1. orthorhombic CuP3Si4 (Amm2): DFT-r2SCAN ρ 3.03 g/cm³, cohesive energy 4.28 eV/atom, DOS at the Fermi level 0.053 per eV per atom
2. NaCu3S2 (C2/m): DFT-HSE06 calculated VBM–CBM gap 1.2 eV